First-principles data

Task: estimate the r2SCAN+rVV10 result for a free-standing (111) slab of polar orthorhombic (Pca21) ZrO2 with 6 cation layers (polar axis c, 1×2 cell, with 2 × (OH⁻ added on the positive face and H⁺ added on the negative face), doped with 2 Al for Zr and 1 O vacancy per 92 Å² cell, dopants in the outermost cation layer at the polarization's positive face) (remark: not checked against measurements; includes a lasting rearrangement of the host).
Answer: mean change on doping in the bond vectors of cation layer 1 (counted from the polarization's positive face) 0.57 Å, mean change on doping in the bond vectors of cation layer 2 (counted from the polarization's positive face) 0.18 Å, mean change on doping in the bond vectors of cation layer 3 (counted from the polarization's positive face) 0.05 Å, mean change on doping in the bond vectors of cation layer 4 (counted from the polarization's positive face) 0.01 Å, mean change on doping in the bond vectors of cation layer 5 (counted from the polarization's positive face) 0.00 Å and mean change on doping in the bond vectors of cation layer 6 (counted from the polarization's positive face) 0.00 Å

Task: estimate the r2SCAN+rVV10 result for a freestanding (101)-oriented tetragonal Hf0.5Zr0.5O2 (P42/nmc) thin film with a thickness of 6 cation layers (indexed on a 3.6 × 3.6 × 5.2 Å cell, Hf and Zr in alternate planes, bare, doped with 1 Ti for Hf per 45 Å² cell, dopants in the outermost cation layer) (remark: not checked against measurements; the doped film is only metastable).
Answer: mean change on doping in the bond vectors of cation layer 1 (counted from the face near the dopants) 0.44 Å, mean change on doping in the bond vectors of cation layer 2 (counted from the face near the dopants) 0.26 Å, mean change on doping in the bond vectors of cation layer 3 (counted from the face near the dopants) 0.11 Å, mean change on doping in the bond vectors of cation layer 4 (counted from the face near the dopants) 0.03 Å, mean change on doping in the bond vectors of cation layer 5 (counted from the face near the dopants) 0.01 Å and mean change on doping in the bond vectors of cation layer 6 (counted from the face near the dopants) 0.02 Å